MACE-MPA-0 (machine-learned potential) run on La2AuAs3Si3 (Amm2), at 1 GPa finished: V/N = 21.8 Å³ per atom
SevenNet-l3i5 (machine-learned potential) run on LaTi2TaO8 (I-4m2) finished: lowest zone-centre optic mode frequency (negative when imaginary) = 77.48 cm-1
PBEsol run on alpha-zirconium, at 8 GPa finished: change in cell volume = -7.112 %
SevenNet-0 (machine-learned potential) run on Nb₂TiO₆ (No. 164) finished: V/N = 10.2 Å³ per atom